When single Y atom on suspended h-BN monolayer with a tetravacancy centred on one N whose 6 edge atoms are substituted by O (where it lands) is calculated with r2SCAN+rVV10 (remark: this method missed its lab check), the normal distance to the central plane of the 2D layer is 0.10 Å.